Simulation summary

## CaI$_4$Tl$_2$ [C2/m], (1 0 0) surface, 19.6 Å film
DFT-r2SCAN results
remark: doubtful: the cells may differ in a second way, such as a distortion that only some of them made, so their differences needn't come from the stated change
valence band maximum below the vacuum level: 6.09 eV

## ClF$_3$PdRb$_2$ [Amm2], (1 1 0) surface, 3.5 Å film
vdW-DF3-opt1 results
valence band maximum below the vacuum level: 5.14 eV

## CdMgTe$_2$ [Cm], (0 1 0) surface, 4.6 Å film
DFT-r2SCAN results
valence band maximum below the vacuum level: 5.94 eV

## AlNaSe$_2$ [C2/c], (0 1 0) surface, 4.4 Å film
DFT-r2SCAN results
valence band maximum below the vacuum level: 6.04 eV

## Ga$_5$InSe$_5$Te, ultrathin sheet
DFT-r2SCAN results
remark: doubtful
valence band maximum below the vacuum level: 5.87 eV

## HSSc [P-6m2], (11-20) surface, 5.2 Å film
DFT-r2SCAN results
valence band maximum below the vacuum level: 4.95 eV

## BiGeScTe$_4$ [R3m], ultrathin sheet, 1 layer
vdW-DF2 results
remark: doubtful
valence band maximum below the vacuum level: 5.88 eV

## InBiTe2 [R3m], (11-20) surface, 6.6 Å film
TASK results
valence band maximum below the vacuum level: 4.45 eV

## Cl$_2$O$_4$Sr [Ccce], ultrathin sheet, 1 layer
vdW-DF3-opt2 results
valence band maximum below the vacuum level: 4.90 eV

## Pt$_2$S$_3$Se, ultrathin sheet
DFT-HSE06 results
valence band maximum below the vacuum level: 6.75 eV

## Cd$_2$In$_2$O$_5$ [R3m], (11-20) surface, 5.3 Å film
r2SCAN+D3(BJ) results
valence band maximum below the vacuum level: 5.55 eV

## Bi$_2$ClS$_4$Sc [C2/m], (0 1 0) surface, 9.8 Å film
vdW-DF-cx results
valence band maximum below the vacuum level: 5.57 eV